GGA-PBE run on Zn₃BeTe₄ in Cc finished: energy relative to the Cm order with 42% unlike pairs = -0.002 meV/atom
HSEsol run on In3AlAs4 in Cc (remark: doubtful: it includes the strain energy of another functional's geometry) finished: energy relative to the Cm order with 42% unlike pairs = 0.007 meV/atom
GGA-PBEsol run on Al₃ScN₄ in Cm, Cm order with 46% unlike pairs (remark: doubtful: it includes the strain energy of another functional's geometry) finished: energy relative to the Cm order with 42% unlike pairs = -9.942 meV/atom
HSE run on Cd4SeTe3 in Cc (remark: doubtful: it includes the strain energy of another functional's geometry) finished: energy relative to the Cm order with 42% unlike pairs = -1.281 meV/atom